* the gas-phase protolysis Cu(P(CH3)3)Cp + N2H4 → Cu(P(CH3)3)(NH2NH) + CpH: ωB97X-D3(BJ) Cu-N distance (new bond, first product) 1.83 Å, Mayer bond order of the new Cu-N bond in the first product 0.94, partial atomic charge (Hirshfeld) on Cu in product 1 0.23 e, d(H–C) of the new bond in the second product 1.11 Å, Mayer bond order of the second product's new hydrogen–carbon bond 0.92